## Bi2Te3 in R-3m, no. 166, 2D sheet, 3 layers
PET-OMAD-S+D3(BJ) (machine-learned potential) results
energy of cleavage: 0.71 J/m2

## (0001) TiTa2 surface in P-3m1, no. 164, 8.5 Å film
EAM (force field) results
surface energy γ: 2.35 J/m2

## Ga2Sc2P3N in I4/mmm
WC results
remark: doubtful: it includes the strain energy of another functional's geometry
formation energy from the elements: -0.79 eV per atom

## PtNiF4 in Cmmm
GGA-PBEsol results
lattice parameter a: 6.853 Å
b: 7.101 Å
c: 3.104 Å

## Ti2NbAl8 in Cm, no. 8
DFT-LDA results
remark: doubtful: it includes the strain energy of another functional's geometry
formation energy from the elements: -0.35 eV per atom

## InB2N3 in R-3c, no. 167, 2D sheet, 1 layer
PBE+D2 results
electron affinity: 2.00 eV

## 1T-FeCl2 in P-3m1, no. 164, 2D sheet, 2 layers
LDA (VWN) results
net magnetic moment μ: 1.33 μB per atom

## ScAl2N3 in Cc, no. 9
GGA-PBE results
volume: 11.7 Å³ per atom